Relaxed structures from a DFT study of these cases:
- the reaction Sn(OiPr)3* + iPrOH(g) → Sn(OiPr)4* + H* (on O) at a top Sn atom (originally bonded to 5 O) on bare rutile SnO2(110)
- the reaction Sn(OiPr)4* + 4 H* (on O) → Sn vacancy holding 4 H + Sn(OiPr)4(g) at a top Sn atom (originally bonded to 5 O) on bare rutile SnO2(110)
- the reaction Sn* + 4 iPrOH(g) → Sn vacancy holding 4 H + Sn(OiPr)4(g) at a top Sn atom (originally bonded to 5 O) on bare rutile SnO2(110)
- the etch reaction SnO2(s) + 4 iPrOH(g) → Sn(OiPr)4(g) + 2 H2O(g) of bulk SnO2 (P42/mnm)
- a top Sn atom (originally bonded to 5 O) carrying 3 OiPr (the surface has 3 H on its O atoms) on bare rutile SnO2(110)
- a top Sn atom (originally bonded to 5 O) carrying 4 OiPr (the surface has 4 H on its O atoms) on bare rutile SnO2(110)

They can include metastable forms and reference structures, such as a clean host or a free molecule. Learned potentials proposed many of the starting structures, and made any amorphous part.

A slab (C12H32O100Sn48), relaxed in r2SCAN+rVV10 with the first 72 atoms held:
192
Lattice="11.7086 0 0 4.0184 10.9974 0 0 0 32.5" pbc="T T F"
O 7.163 0.916 6
O 9.784 2.749 6
O 12.405 4.582 6
O 3.318 6.415 6
O 5.939 8.248 6
O 8.56 10.081 6
Sn 5.852 0 7.164
Sn 8.473 1.833 7.164
Sn 11.095 3.666 7.164
Sn 13.716 5.498 7.164
Sn 4.628 7.331 7.164
Sn 7.25 9.164 7.164
O 9.682 0.104 7.285
O 4.644 1.728 7.286
O 12.303 1.937 7.285
O 7.265 3.561 7.286
O 3.216 3.77 7.285
O 9.886 5.394 7.286
O 5.837 5.603 7.285
O 12.507 7.226 7.286
O 8.458 7.436 7.285
O 3.42 9.059 7.286
O 11.079 9.269 7.285
O 6.041 10.892 7.286
Sn 11.706 0 7.57
Sn 2.619 1.833 7.57
Sn 5.24 3.666 7.57
Sn 7.861 5.498 7.57
Sn 10.482 7.331 7.57
Sn 13.104 9.164 7.57
O 7.163 0.916 8.616
O 9.784 2.749 8.616
O 12.405 4.582 8.616
O 3.318 6.415 8.616
O 5.939 8.248 8.616
O 8.56 10.08 8.616
O 11.706 0 9.556
O 2.619 1.833 9.556
O 5.24 3.666 9.556
O 7.861 5.499 9.556
O 10.482 7.332 9.556
O 13.103 9.165 9.556
Sn 7.163 0.916 10.634
Sn 9.784 2.749 10.634
Sn 12.405 4.582 10.634
Sn 3.317 6.415 10.634
Sn 5.939 8.248 10.634
Sn 8.56 10.081 10.634
O 9.226 0.756 10.745
O 5.099 1.077 10.744
O 11.847 2.589 10.745
O 7.72 2.91 10.744
O 2.76 4.421 10.745
O 10.341 4.743 10.744
O 5.381 6.254 10.745
O 12.962 6.576 10.744
O 8.002 8.087 10.745
O 3.875 8.409 10.744
O 10.623 9.92 10.745
O 6.496 10.242 10.744
Sn 1.308 0.916 10.898
Sn 3.929 2.749 10.898
Sn 6.551 4.582 10.898
Sn 9.172 6.415 10.898
Sn 11.793 8.248 10.898
Sn 14.414 10.081 10.898
O 11.706 0 12.166
O 2.619 1.833 12.166
O 5.24 3.666 12.166
O 7.861 5.498 12.166
O 10.482 7.331 12.166
O 13.104 9.164 12.166
O 7.161 0.918 12.724
O 9.792 2.763 12.723
O 3.311 6.401 12.743
O 5.921 8.218 12.727
O 8.561 10.084 12.716
O 12.44 4.584 12.763
Sn 5.854 0 13.996
Sn 8.481 1.834 13.997
Sn 11.097 3.682 14.012
Sn 7.235 9.155 13.966
O 9.649 0.168 14.11
O 7.311 3.502 14.107
Sn 2.035 5.513 14.097
O 5.805 5.645 14.147
Sn 4.603 7.313 14.057
O 8.422 7.493 14.14
O 3.455 9.012 14.13
O 6.07 10.834 14.107
O 4.678 1.667 14.151
Sn 2.611 1.817 14.227
O 12.267 1.999 14.171
Sn 5.25 3.661 14.215
O 3.184 3.796 14.198
O 9.929 5.358 14.154
Sn 7.864 5.498 14.207
O 12.53 7.186 14.192
Sn 13.112 9.171 14.236
O 11.038 9.326 14.151
Sn 15.72 10.995 14.236
Sn 10.478 7.344 14.257
O 7.17 0.904 15.347
O 9.783 2.75 15.332
O 5.949 8.275 15.332
O 8.548 10.071 15.313
O 12.392 4.585 15.384
O 3.327 6.423 15.406
O 5.364 3.573 16.226
H 12.165 5.091 16.192
O 7.883 5.476 16.206
O 13.095 9.299 16.241
O 2.628 1.653 16.257
O 10.441 7.377 16.315
O 4.018 10.955 16.256
Sn 7.187 0.889 17.344
Sn 9.756 2.842 17.329
Sn 5.909 8.193 17.319
Sn 8.562 10.048 17.291
O 2.759 4.331 17.402
O 5.369 6.26 17.415
Sn 3.91 2.763 17.457
Sn 1.287 0.829 17.646
O 9.224 0.872 17.623
O 5.117 1.024 17.558
O 7.694 2.859 17.598
Sn 6.573 4.617 17.588
Sn 3.24 6.245 17.553
Sn 9.166 6.326 17.639
O 13.003 6.596 17.562
O 7.986 8.1 17.601
Sn 11.905 8.231 17.598
O 3.913 8.321 17.629
O 10.572 9.938 17.626
O 11.785 2.524 17.653
H 12.251 3.38 17.671
O 10.305 4.674 17.67
O 6.551 10.146 17.65
Sn 14.435 10.066 17.73
O 2.703 1.764 18.845
O 5.178 3.73 18.811
O 7.782 5.542 18.859
O 10.486 7.339 18.94
O 13.009 9.298 18.878
O 4.06 10.962 18.906
H 10.945 6.704 19.507
H 2.522 2.399 19.619
H 6.319 1.769 19.672
O 3.62 5.972 19.673
H 14.036 7.563 19.75
H 4.635 8.423 20.115
H 8.654 1.828 20.494
H 7.934 3.456 20.493
C 2.995 7.053 20.45
Sn 4.519 4.246 20.654
C 6.505 1.845 20.769
O 2.71 3.381 20.827
H 0.763 1.568 20.859
C 7.886 2.463 20.95
C 4.01 8.069 20.938
H 11.188 10.779 20.865
H 5.433 0.017 21.166
H 7.629 5.746 21.241
H 13.161 5.738 21.19
C 6.428 0.435 21.335
H 3.479 8.944 21.32
O 5.498 2.622 21.365
C 13.849 6.497 21.568
H 4.641 7.649 21.718
H 3.088 1.573 21.771
C 0.989 2.058 21.808
C 2.45 2.453 21.915
H 12.064 2.943 21.906
H 8.116 2.557 22.014
H 13.273 7.311 22.014
O 5.109 5.462 22.071
C 7.443 6.034 22.278
H 7.215 7.104 22.296
H 6.609 0.454 22.412
H 2.759 6.056 22.353
H 0.732 1.358 22.606
H 6.53 4.181 22.876
C 6.284 5.248 22.867
H 8.355 5.867 22.857
C 2.777 3.081 23.254
H 3.833 3.352 23.317
H 2.17 3.974 23.419
H 2.573 2.371 24.057
C 5.944 5.696 24.278
H 5.661 6.751 24.277
H 5.111 5.117 24.678
H 6.805 5.57 24.938

A slab (C12H32O100Sn48), relaxed in r2SCAN+rVV10 with the first 72 atoms held:
192
Lattice="11.7086 0 0 4.0184 10.9974 0 0 0 32.5" pbc="T T F"
O 7.163 0.916 6
O 9.784 2.749 6
O 12.405 4.582 6
O 3.318 6.415 6
O 5.939 8.248 6
O 8.56 10.081 6
Sn 5.852 0 7.164
Sn 8.473 1.833 7.164
Sn 11.095 3.666 7.164
Sn 13.716 5.498 7.164
Sn 4.628 7.331 7.164
Sn 7.25 9.164 7.164
O 9.682 0.104 7.285
O 4.644 1.728 7.286
O 12.303 1.937 7.285
O 7.265 3.561 7.286
O 3.216 3.77 7.285
O 9.886 5.394 7.286
O 5.837 5.603 7.285
O 12.507 7.226 7.286
O 8.458 7.436 7.285
O 3.42 9.059 7.286
O 11.079 9.269 7.285
O 6.041 10.892 7.286
Sn 11.706 0 7.57
Sn 2.619 1.833 7.57
Sn 5.24 3.666 7.57
Sn 7.861 5.498 7.57
Sn 10.482 7.331 7.57
Sn 13.104 9.164 7.57
O 7.163 0.916 8.616
O 9.784 2.749 8.616
O 12.405 4.582 8.616
O 3.318 6.415 8.616
O 5.939 8.248 8.616
O 8.56 10.08 8.616
O 11.706 0 9.556
O 2.619 1.833 9.556
O 5.24 3.666 9.556
O 7.861 5.499 9.556
O 10.482 7.332 9.556
O 13.103 9.165 9.556
Sn 7.163 0.916 10.634
Sn 9.784 2.749 10.634
Sn 12.405 4.582 10.634
Sn 3.317 6.415 10.634
Sn 5.939 8.248 10.634
Sn 8.56 10.081 10.634
O 9.226 0.756 10.745
O 5.099 1.077 10.744
O 11.847 2.589 10.745
O 7.72 2.91 10.744
O 2.76 4.421 10.745
O 10.341 4.743 10.744
O 5.381 6.254 10.745
O 12.962 6.576 10.744
O 8.002 8.087 10.745
O 3.875 8.409 10.744
O 10.623 9.92 10.745
O 6.496 10.242 10.744
Sn 1.308 0.916 10.898
Sn 3.929 2.749 10.898
Sn 6.551 4.582 10.898
Sn 9.172 6.415 10.898
Sn 11.793 8.248 10.898
Sn 14.414 10.081 10.898
O 11.706 0 12.166
O 2.619 1.833 12.166
O 5.24 3.666 12.166
O 7.861 5.498 12.166
O 10.482 7.331 12.166
O 13.104 9.164 12.166
O 7.157 0.927 12.716
O 9.786 2.784 12.727
O 3.305 6.425 12.738
O 5.913 8.234 12.722
O 8.55 10.092 12.711
O 12.417 4.594 12.757
Sn 5.849 0.008 13.98
Sn 8.48 1.842 13.983
Sn 11.096 3.687 14.034
Sn 7.234 9.161 13.964
O 9.649 0.176 14.086
O 12.261 2.01 14.135
O 7.293 3.5 14.14
Sn 2.018 5.522 14.059
O 5.798 5.645 14.132
Sn 4.609 7.319 14.052
O 8.415 7.489 14.126
O 11.029 9.331 14.126
O 6.073 10.845 14.14
Sn 11.7 0.012 14.236
O 4.677 1.676 14.166
Sn 2.605 1.838 14.226
Sn 5.236 3.671 14.239
O 3.179 3.816 14.167
O 9.925 5.358 14.185
Sn 7.853 5.497 14.23
O 12.526 7.193 14.188
O 3.455 9.014 14.16
Sn 13.102 9.184 14.223
Sn 10.467 7.351 14.252
O 7.175 0.9 15.323
O 9.775 2.741 15.342
O 5.978 8.245 15.317
O 8.565 10.064 15.303
O 12.435 4.571 15.396
O 3.346 6.362 15.387
O 11.678 0.062 16.249
O 2.578 1.813 16.248
H 12.225 5.131 16.181
O 7.828 5.453 16.238
O 13.05 9.339 16.218
O 5.256 3.63 16.284
O 10.396 7.395 16.302
Sn 7.189 0.862 17.307
Sn 9.717 2.841 17.336
O 12.957 6.549 17.323
Sn 5.934 8.197 17.308
Sn 8.578 10.031 17.278
O 5.347 6.278 17.445
O 3.918 8.396 17.4
O 5.144 1.001 17.525
Sn 3.208 6.421 17.481
O 6.559 10.15 17.548
O 9.2 0.859 17.643
Sn 3.908 2.716 17.55
O 7.651 2.834 17.635
Sn 9.14 6.31 17.635
O 8.001 8.101 17.631
Sn 11.895 8.201 17.567
Sn 1.292 0.847 17.676
O 11.711 2.503 17.748
Sn 6.505 4.601 17.704
O 10.278 4.666 17.679
O 10.587 9.919 17.652
Sn 14.426 10.09 17.676
H 12.102 3.351 18.02
O 2.973 4.465 18.046
O 2.687 1.711 18.815
O 13.096 9.163 18.832
O 7.77 5.556 18.887
O 10.533 7.265 18.922
O 4.087 10.869 18.89
O 5.204 3.608 18.991
H 11.02 6.586 19.413
O 3.55 6.512 19.562
H 5.837 7.983 19.639
H 3.377 8.525 19.781
H 4.793 0.149 20.032
H 3.029 1.979 20.18
Sn 3.65 4.505 20.157
C 3.787 7.703 20.359
H 5.91 1.458 20.456
H 11.123 3.301 20.627
O 1.732 4.57 20.626
C 5.265 7.933 20.584
H 12.415 2.096 20.747
C 5.247 0.692 20.866
O 3.486 2.393 21.009
H 7.379 5.162 21.138
H 5.418 8.89 21.085
H 5.716 7.121 21.152
H 6.62 10.915 21.237
C 11.879 2.873 21.294
H 13.656 7.497 21.427
H 9.851 10.983 21.456
C 4.157 1.323 21.714
O 4.767 5.043 21.691
C 3.004 7.638 21.653
H 5.877 3.293 21.76
C 12.816 3.977 21.759
H 11.318 5.524 21.854
C 3.098 0.317 22.126
H 11.365 2.408 22.138
C 7.122 4.967 22.181
H 14.826 8.585 22.185
C 5.786 4.249 22.29
H 3.358 6.829 22.293
H 1.862 3.544 22.429
C 12.06 5.061 22.512
H 4.6 1.782 22.598
H 7.916 4.363 22.627
H 7.079 5.919 22.718
H 7.567 10.483 22.671
H 2.343 0.787 22.757
H 12.739 5.835 22.866
H 11.533 4.639 23.371
C 5.399 3.999 23.739
H 4.406 3.55 23.805
H 6.119 3.344 24.236
H 5.37 4.949 24.277

A slab (C12H32O100Sn48), relaxed in r2SCAN+rVV10 with the first 72 atoms held:
192
Lattice="11.7086 0 0 4.0184 10.9974 0 0 0 32.5" pbc="T T F"
O 7.163 0.916 6
O 9.784 2.749 6
O 12.405 4.582 6
O 3.318 6.415 6
O 5.939 8.248 6
O 8.56 10.081 6
Sn 5.852 0 7.164
Sn 8.473 1.833 7.164
Sn 11.095 3.666 7.164
Sn 13.716 5.498 7.164
Sn 4.628 7.331 7.164
Sn 7.25 9.164 7.164
O 9.682 0.104 7.285
O 4.644 1.728 7.286
O 12.303 1.937 7.285
O 7.265 3.561 7.286
O 3.216 3.77 7.285
O 9.886 5.394 7.286
O 5.837 5.603 7.285
O 12.507 7.226 7.286
O 8.458 7.436 7.285
O 3.42 9.059 7.286
O 11.079 9.269 7.285
O 6.041 10.892 7.286
Sn 11.706 0 7.57
Sn 2.619 1.833 7.57
Sn 5.24 3.666 7.57
Sn 7.861 5.498 7.57
Sn 10.482 7.331 7.57
Sn 13.104 9.164 7.57
O 7.163 0.916 8.616
O 9.784 2.749 8.616
O 12.405 4.582 8.616
O 3.318 6.415 8.616
O 5.939 8.248 8.616
O 8.56 10.08 8.616
O 11.706 0 9.556
O 2.619 1.833 9.556
O 5.24 3.666 9.556
O 7.861 5.499 9.556
O 10.482 7.332 9.556
O 13.103 9.165 9.556
Sn 7.163 0.916 10.634
Sn 9.784 2.749 10.634
Sn 12.405 4.582 10.634
Sn 3.317 6.415 10.634
Sn 5.939 8.248 10.634
Sn 8.56 10.081 10.634
O 9.226 0.756 10.745
O 5.099 1.077 10.744
O 11.847 2.589 10.745
O 7.72 2.91 10.744
O 2.76 4.421 10.745
O 10.341 4.743 10.744
O 5.381 6.254 10.745
O 12.962 6.576 10.744
O 8.002 8.087 10.745
O 3.875 8.409 10.744
O 10.623 9.92 10.745
O 6.496 10.242 10.744
Sn 1.308 0.916 10.898
Sn 3.929 2.749 10.898
Sn 6.551 4.582 10.898
Sn 9.172 6.415 10.898
Sn 11.793 8.248 10.898
Sn 14.414 10.081 10.898
O 11.706 0 12.166
O 2.619 1.833 12.166
O 5.24 3.666 12.166
O 7.861 5.498 12.166
O 10.482 7.331 12.166
O 13.104 9.164 12.166
O 7.164 0.913 12.721
O 9.784 2.769 12.723
O 3.321 6.42 12.735
O 5.924 8.215 12.727
O 8.562 10.079 12.715
O 12.429 4.591 12.762
Sn 5.855 -0.001 13.993
Sn 8.477 1.83 13.995
Sn 11.099 3.672 14.013
Sn 2.032 5.531 14.05
Sn 7.237 9.154 13.967
O 9.653 0.17 14.109
O 4.68 1.667 14.134
O 12.267 2.007 14.145
O 7.299 3.494 14.119
Sn 4.616 7.319 14.068
O 8.421 7.482 14.139
O 3.461 9.016 14.144
O 11.038 9.322 14.145
O 6.071 10.832 14.103
Sn 2.615 1.815 14.218
Sn 5.237 3.658 14.232
O 3.169 3.811 14.19
O 9.942 5.35 14.167
Sn 7.863 5.487 14.211
O 5.8 5.637 14.153
O 12.526 7.184 14.184
Sn 13.113 9.175 14.231
Sn 11.707 0.005 14.251
Sn 10.471 7.347 14.254
O 7.172 0.894 15.345
O 9.781 2.746 15.331
O 5.97 8.269 15.334
O 8.557 10.065 15.31
O 12.422 4.583 15.431
O 3.314 6.417 15.389
H 12.044 5.191 16.103
O 2.598 1.725 16.226
O 7.875 5.435 16.207
O 13.088 9.295 16.23
O 11.713 0.031 16.272
O 5.293 3.541 16.256
O 10.451 7.335 16.309
H 2.045 4.278 16.777
Sn 7.199 0.847 17.346
Sn 9.717 2.839 17.323
O 5.356 6.261 17.329
Sn 5.94 8.194 17.335
Sn 8.582 10.01 17.287
O 2.806 4.377 17.378
Sn 3.905 2.639 17.546
Sn 3.258 6.4 17.524
O 13.005 6.561 17.492
O 3.93 8.377 17.493
O 9.212 0.86 17.626
O 5.156 0.966 17.57
O 7.661 2.839 17.597
Sn 6.52 4.596 17.593
Sn 9.15 6.299 17.64
O 8.008 8.074 17.6
Sn 11.912 8.203 17.593
O 10.593 9.889 17.608
O 6.575 10.132 17.615
Sn 1.319 0.844 17.731
O 11.713 2.5 17.704
O 10.292 4.659 17.694
Sn 14.437 10.094 17.697
H 12.056 3.319 18.095
O 2.664 1.793 18.841
O 5.101 3.72 18.828
O 7.736 5.538 18.84
O 10.487 7.315 18.929
O 13.065 9.23 18.853
O 4.071 10.895 18.917
H 10.923 6.703 19.537
O 3.696 6.148 19.571
H 6.882 2.001 19.745
H 5.831 7.412 19.689
H 3.053 8.082 19.769
H 5.104 9.077 19.942
H 6.818 0.202 20.003
H 4.531 1.196 20.122
C 3.738 7.419 20.299
C 5.147 8.039 20.288
H 12.02 2.784 20.363
C 6.661 1.194 20.452
Sn 4.386 4.31 20.658
C 5.224 1.348 20.962
O 2.459 4.154 20.99
H 8.028 6.441 21.048
H 7.381 1.284 21.27
H 5.614 8.021 21.273
H 2.419 2.119 21.408
C 12.169 2.969 21.428
O 5.045 2.626 21.532
H 7.26 4.147 21.549
O 5.665 5.483 21.564
H 13.886 6.815 21.647
H 9.069 10.289 21.633
C 1.943 3.047 21.744
H 11.676 3.907 21.7
C 3.17 7.263 21.694
C 4.916 0.304 22.025
H 11.699 2.153 21.98
C 6.883 4.989 22.144
C 7.889 6.125 22.082
H 3.087 8.255 22.144
H 3.816 6.658 22.332
H 3.887 0.411 22.369
H 8.851 5.8 22.488
H 7.538 6.972 22.677
H 5.581 0.435 22.882
C 2.204 3.254 23.225
H 3.278 3.288 23.422
H 5.924 3.699 23.58
H 1.753 4.191 23.558
C 6.634 4.526 23.568
H 1.782 2.436 23.814
H 7.564 4.188 24.031
H 6.235 5.352 24.161

A slab (C12H32O100Sn48), relaxed in r2SCAN+rVV10 with the first 72 atoms held:
192
Lattice="11.7086 0 0 4.0184 10.9974 0 0 0 32.5" pbc="T T F"
O 7.163 0.916 6
O 9.784 2.749 6
O 12.405 4.582 6
O 3.318 6.415 6
O 5.939 8.248 6
O 8.56 10.081 6
Sn 5.852 0 7.164
Sn 8.473 1.833 7.164
Sn 11.095 3.666 7.164
Sn 13.716 5.498 7.164
Sn 4.628 7.331 7.164
Sn 7.25 9.164 7.164
O 9.682 0.104 7.285
O 4.644 1.728 7.286
O 12.303 1.937 7.285
O 7.265 3.561 7.286
O 3.216 3.77 7.285
O 9.886 5.394 7.286
O 5.837 5.603 7.285
O 12.507 7.226 7.286
O 8.458 7.436 7.285
O 3.42 9.059 7.286
O 11.079 9.269 7.285
O 6.041 10.892 7.286
Sn 11.706 0 7.57
Sn 2.619 1.833 7.57
Sn 5.24 3.666 7.57
Sn 7.861 5.498 7.57
Sn 10.482 7.331 7.57
Sn 13.104 9.164 7.57
O 7.163 0.916 8.616
O 9.784 2.749 8.616
O 12.405 4.582 8.616
O 3.318 6.415 8.616
O 5.939 8.248 8.616
O 8.56 10.08 8.616
O 11.706 0 9.556
O 2.619 1.833 9.556
O 5.24 3.666 9.556
O 7.861 5.499 9.556
O 10.482 7.332 9.556
O 13.103 9.165 9.556
Sn 7.163 0.916 10.634
Sn 9.784 2.749 10.634
Sn 12.405 4.582 10.634
Sn 3.317 6.415 10.634
Sn 5.939 8.248 10.634
Sn 8.56 10.081 10.634
O 9.226 0.756 10.745
O 5.099 1.077 10.744
O 11.847 2.589 10.745
O 7.72 2.91 10.744
O 2.76 4.421 10.745
O 10.341 4.743 10.744
O 5.381 6.254 10.745
O 12.962 6.576 10.744
O 8.002 8.087 10.745
O 3.875 8.409 10.744
O 10.623 9.92 10.745
O 6.496 10.242 10.744
Sn 1.308 0.916 10.898
Sn 3.929 2.749 10.898
Sn 6.551 4.582 10.898
Sn 9.172 6.415 10.898
Sn 11.793 8.248 10.898
Sn 14.414 10.081 10.898
O 11.706 0 12.166
O 2.619 1.833 12.166
O 5.24 3.666 12.166
O 7.861 5.498 12.166
O 10.482 7.331 12.166
O 13.104 9.164 12.166
O 7.162 0.918 12.725
O 9.799 2.762 12.73
O 3.322 6.403 12.737
O 5.922 8.216 12.729
O 8.56 10.083 12.716
O 12.424 4.594 12.753
Sn 8.484 1.835 13.999
Sn 11.118 3.669 14.028
Sn 7.239 9.148 13.966
Sn 9.874 10.994 13.995
O 9.647 0.168 14.115
O 7.308 3.501 14.111
Sn 2.032 5.521 14.068
Sn 4.606 7.314 14.062
O 8.427 7.484 14.146
O 3.452 9.011 14.132
O 6.07 10.827 14.107
O 4.679 1.665 14.153
Sn 2.615 1.808 14.216
O 12.27 1.984 14.167
Sn 5.247 3.664 14.21
O 3.185 3.794 14.186
O 9.946 5.347 14.165
Sn 7.874 5.49 14.211
O 5.809 5.647 14.154
O 12.53 7.19 14.174
Sn 13.107 9.172 14.239
O 11.033 9.321 14.159
Sn 15.719 10.988 14.236
Sn 10.485 7.332 14.274
O 7.163 0.909 15.345
O 9.776 2.765 15.344
O 5.946 8.282 15.334
O 8.54 10.075 15.311
O 12.417 4.617 15.373
O 3.304 6.441 15.396
O 2.594 1.667 16.248
O 5.333 3.588 16.222
H 12.917 4.332 16.179
O 7.893 5.457 16.215
O 13.084 9.289 16.246
O 10.424 7.382 16.337
O 15.702 10.976 16.259
Sn 7.152 0.899 17.343
Sn 9.704 2.86 17.34
O 2.678 4.351 17.285
Sn 5.89 8.209 17.322
Sn 8.534 10.064 17.288
Sn 3.867 2.786 17.435
O 5.329 6.273 17.375
O 5.079 1.044 17.55
Sn 3.214 6.272 17.537
Sn 1.254 0.848 17.646
O 9.187 0.89 17.612
O 11.746 2.553 17.614
O 7.64 2.87 17.611
Sn 6.535 4.635 17.583
O 7.96 8.117 17.599
Sn 11.879 8.247 17.619
O 3.9 8.35 17.632
O 10.539 9.954 17.63
Sn 9.142 6.334 17.667
O 13.014 6.654 17.714
Sn 14.405 10.086 17.735
O 6.525 10.169 17.653
H 12.121 3.399 17.915
O 10.22 4.653 17.853
O 2.657 1.817 18.831
O 5.096 3.769 18.789
O 7.692 5.607 18.861
O 12.963 9.362 18.886
O 4.029 10.991 18.911
O 10.453 7.359 18.962
H 10.925 6.716 19.51
H 6.264 1.805 19.649
H 2.491 2.443 19.622
O 3.607 5.981 19.657
H 14.066 7.605 19.72
H 4.713 8.37 20.119
C 3.003 7.083 20.428
H 8.599 1.811 20.483
H 7.905 3.45 20.5
C 6.449 1.858 20.745
Sn 4.476 4.267 20.654
H 0.711 1.586 20.836
O 2.66 3.406 20.814
H 11.102 10.782 20.816
C 7.838 2.452 20.943
C 4.041 8.069 20.926
H 5.346 0.041 21.104
H 13.121 5.815 21.142
H 7.551 5.757 21.227
C 6.346 0.441 21.288
H 3.533 8.978 21.258
O 5.453 2.644 21.351
C 13.827 6.55 21.534
H 4.626 7.652 21.742
H 3.024 1.604 21.774
C 0.925 2.089 21.781
C 2.384 2.485 21.905
H 11.998 2.975 21.86
H 8.062 2.528 22.01
H 13.269 7.381 21.972
O 5.045 5.455 22.104
C 7.381 6.042 22.268
H 2.711 6.089 22.326
H 7.149 7.11 22.29
H 6.517 0.441 22.367
H 0.656 1.398 22.583
H 8.304 5.879 22.83
H 6.489 4.184 22.882
C 6.237 5.25 22.877
C 2.693 3.121 23.244
H 3.747 3.398 23.318
H 2.081 4.013 23.396
H 2.482 2.414 24.048
C 5.919 5.696 24.293
H 5.628 6.749 24.297
H 5.098 5.111 24.709
H 6.792 5.577 24.937

A slab (C12H32O100Sn48), relaxed in r2SCAN+rVV10 with the first 72 atoms held:
192
Lattice="11.7086 0 0 4.0184 10.9974 0 0 0 32.5" pbc="T T F"
O 7.163 0.916 6
O 9.784 2.749 6
O 12.405 4.582 6
O 3.318 6.415 6
O 5.939 8.248 6
O 8.56 10.081 6
Sn 5.852 0 7.164
Sn 8.473 1.833 7.164
Sn 11.095 3.666 7.164
Sn 13.716 5.498 7.164
Sn 4.628 7.331 7.164
Sn 7.25 9.164 7.164
O 9.682 0.104 7.285
O 4.644 1.728 7.286
O 12.303 1.937 7.285
O 7.265 3.561 7.286
O 3.216 3.77 7.285
O 9.886 5.394 7.286
O 5.837 5.603 7.285
O 12.507 7.226 7.286
O 8.458 7.436 7.285
O 3.42 9.059 7.286
O 11.079 9.269 7.285
O 6.041 10.892 7.286
Sn 11.706 0 7.57
Sn 2.619 1.833 7.57
Sn 5.24 3.666 7.57
Sn 7.861 5.498 7.57
Sn 10.482 7.331 7.57
Sn 13.104 9.164 7.57
O 7.163 0.916 8.616
O 9.784 2.749 8.616
O 12.405 4.582 8.616
O 3.318 6.415 8.616
O 5.939 8.248 8.616
O 8.56 10.08 8.616
O 11.706 0 9.556
O 2.619 1.833 9.556
O 5.24 3.666 9.556
O 7.861 5.499 9.556
O 10.482 7.332 9.556
O 13.103 9.165 9.556
Sn 7.163 0.916 10.634
Sn 9.784 2.749 10.634
Sn 12.405 4.582 10.634
Sn 3.317 6.415 10.634
Sn 5.939 8.248 10.634
Sn 8.56 10.081 10.634
O 9.226 0.756 10.745
O 5.099 1.077 10.744
O 11.847 2.589 10.745
O 7.72 2.91 10.744
O 2.76 4.421 10.745
O 10.341 4.743 10.744
O 5.381 6.254 10.745
O 12.962 6.576 10.744
O 8.002 8.087 10.745
O 3.875 8.409 10.744
O 10.623 9.92 10.745
O 6.496 10.242 10.744
Sn 1.308 0.916 10.898
Sn 3.929 2.749 10.898
Sn 6.551 4.582 10.898
Sn 9.172 6.415 10.898
Sn 11.793 8.248 10.898
Sn 14.414 10.081 10.898
O 11.706 0 12.166
O 2.619 1.833 12.166
O 5.24 3.666 12.166
O 7.861 5.498 12.166
O 10.482 7.331 12.166
O 13.104 9.164 12.166
O 9.754 2.764 12.73
O 12.405 4.591 12.74
O 3.31 6.408 12.711
O 5.962 8.256 12.721
O 7.132 0.92 12.763
O 8.581 10.096 12.76
Sn 8.452 1.82 14.047
Sn 11.076 3.675 13.995
Sn 2.015 5.509 14.025
Sn 4.627 7.339 13.97
Sn 7.268 9.181 14.03
Sn 5.853 0.005 14.123
O 9.652 0.17 14.109
O 12.257 2.008 14.121
O 5.796 5.654 14.105
O 3.468 9.017 14.116
O 6.067 10.838 14.138
Sn 11.699 0.011 14.246
O 4.66 1.682 14.189
Sn 2.597 1.825 14.217
O 7.303 3.519 14.155
Sn 5.238 3.667 14.191
O 3.166 3.814 14.158
O 9.907 5.354 14.204
Sn 7.843 5.504 14.232
O 12.539 7.181 14.16
Sn 10.479 7.351 14.231
O 8.422 7.481 14.163
Sn 13.115 9.18 14.225
O 11.048 9.321 14.162
O 9.81 2.753 15.332
O 3.344 6.425 15.312
O 5.951 8.196 15.311
O 7.186 0.918 15.437
O 12.406 4.587 15.366
O 8.548 10.048 15.424
H 12.183 5.139 16.145
O 2.525 1.778 16.239
O 5.252 3.693 16.188
O 13.159 9.253 16.219
O 11.712 0.014 16.266
O 7.763 5.517 16.289
O 10.48 7.344 16.268
Sn 9.797 2.801 17.318
Sn 3.185 6.36 17.325
Sn 5.932 8.139 17.288
O 5.104 1.058 17.448
Sn 3.847 2.813 17.409
Sn 7.165 0.919 17.545
O 7.75 2.923 17.494
O 2.788 4.462 17.544
Sn 9.191 6.351 17.522
O 12.954 6.603 17.512
O 6.486 10.078 17.496
Sn 8.556 10.072 17.506
O 9.239 0.862 17.598
Sn 6.471 4.495 17.634
O 7.985 8.034 17.604
O 3.924 8.304 17.579
Sn 11.9 8.286 17.578
O 10.606 9.911 17.559
Sn 1.357 0.817 17.703
O 11.813 2.531 17.735
H 12.266 3.393 17.742
O 5.33 6.217 17.654
Sn 14.459 10.094 17.693
O 10.204 4.658 17.784
O 2.869 1.695 18.834
O 5.227 3.391 18.831
O 13.114 9.218 18.85
O 7.732 5.572 18.942
O 10.504 7.26 18.896
O 4.079 10.948 18.912
H 11.032 6.547 19.286
O 6.776 1.201 19.602
O 8.43 10.46 19.566
H 8.127 5.059 19.657
H 7.397 8.701 19.744
H 9.688 1.618 19.848
H 2.521 3.86 19.772
H 8.659 3.095 19.891
Sn 4.651 1.582 20.131
H 4.449 5.37 20.165
C 8.937 2.177 20.414
C 7.742 9.488 20.424
H 5.79 10.448 20.373
H 2.893 6.187 20.492
H 12.616 10.382 20.481
C 7.709 1.329 20.724
C 2.874 4.038 20.789
C 3.575 5.391 20.818
H 9.589 8.47 20.855
C 6.534 10.106 21.094
O 3.755 3.009 21.206
C 12.109 10.965 21.251
H 9.408 2.464 21.357
H 12.666 4.799 21.449
C 8.718 8.847 21.39
H 7.136 1.865 21.485
H 1.157 3.045 21.639
H 11.217 10.434 21.577
C 1.665 4.009 21.715
H 6.054 9.356 21.728
H 6.833 10.932 21.738
H 3.908 5.636 21.83
O 5.13 0.818 21.907
H 8.225 8.007 21.887
H 8.765 0.076 22.105
H 9.037 9.569 22.138
H 1.974 4.159 22.753
H 5.267 2.565 23.027
C 5.078 1.495 23.168
H 2.937 1.743 23.185
H 7.162 1.067 23.622
C 3.716 1.331 23.823
H 3.512 0.273 24.009
C 6.172 0.904 24.047
H 10.042 10.825 24.16
H 3.689 1.855 24.781
H 6.145 1.36 25.039
